La₂CuGa (Pmmn) / r²SCAN / electron occupation of the 5d subshell per lanthanum atom: 2.3 / barycentre of the filled part of the La 5d band referenced to the Fermi energy: -1.89 eV / electron occupation of the 4f subshell per lanthanum atom: 0.2 / barycentre of the filled part of the La 4f band referenced to the Fermi energy: -1.26 eV / electron occupation of the 3d subshell per copper atom: 9.7 / barycentre of the filled part of the Cu 3d band referenced to the Fermi energy: -3.11 eV
ordered NbTe₀.₅S₁.₅ (Pm) / r²SCAN+rVV10 / Pugh ratio (K/G): 1.55 / v_l: 3.90 km s⁻¹ / shear wave velocity: 2.30 km s⁻¹ / average elastic wave velocity v_m: 2.55 km s⁻¹ / T_Debye: 271 K / κ_min: 0.61 W m⁻¹ K⁻¹
NaAgRuF₆ (P3̄1c) / r²SCAN / energy above the convex hull: 16 meV per atom / energy of cohesion: 3.81 eV/atom / density: 4.38 g/cm3
C₁₂H₁₃NO (P2₁) / r²SCAN+rVV10 / electron effective mass along a direction 3° from [100]: 1.5 m_0 / electron m* (∥ b): 1.9 m_0 / electron effective mass in a direction tilted 3 degrees from the perpendicular to the ab plane: 12 m_0
KEu2I5 (P21/c) / r²SCAN+rVV10 shifted to the HSE06 gap / direct absorption edge (α = 1 μm⁻¹): 3.60 eV / theoretical onset energy in excess of the band gap E_g: 0.15 eV / direct absorption edge (α = 10 μm⁻¹): 4.04 eV / 589 nm absorption coefficient due to k-conserving transitions: 0.00 per μm / ideal solar cell efficiency η (thickness L = 0.5 μm, direct absorption): 0.9 %
Fr₂RbCeCl₆ (Fm3̄m) / r²SCAN+U / electron occupation of the 4p subshell per rubidium atom: 6.0 / VBM-referenced center of mass of the occupied Rb 4p partial DOS: -10.36 eV / electron occupation of the 5d subshell per cerium atom: 1.6 / electron occupation of the 4f subshell per cerium atom: 1.2 / VBM-referenced center of mass of the occupied Ce 4f partial DOS: -0.27 eV / electron occupation of the 3p subshell per chlorine atom: 5.6
Zr₂Pd (I4/mcm) / r²SCAN / EFG tensor eigenvalue V_zz for Zr: -6.56 ×10²¹ V/m² / asymmetry parameter η of the Zr EFG tensor: 0.88 / Zr NQCC (absolute value): 27.9 MHz / highest Zr NQR frequency: 7.53 MHz / EFG tensor eigenvalue V_zz for Pd: -4.83 ×10²¹ V/m² / asymmetry parameter η of the Pd EFG tensor: 0.00
ScNiPt4Ga2 (P4/mmm) / r²SCAN / EFG tensor eigenvalue V_zz for Sc: -2.19 ×10²¹ V/m² / asymmetry parameter η of the Sc EFG tensor: 0.00 / Sc NQCC (absolute value): 11.7 MHz / highest Sc NQR frequency: 2.50 MHz / EFG tensor eigenvalue V_zz for Ni: -3.33 ×10²¹ V/m² / asymmetry parameter η of the Ni EFG tensor: 0.00